First-principles data

formula, symmetry, case, method, result
(001)-oriented cubic SrSi2 surface, -, 4.9 Å slab, PET-MAD-S 1.6+D3(BJ) (machine-learned potential), surface energy per unit area 0.99 J/m2
β-MoB, Cmcm, "(001) surface, 10.7 Å film", WC, E_vac − EF 4.37 eV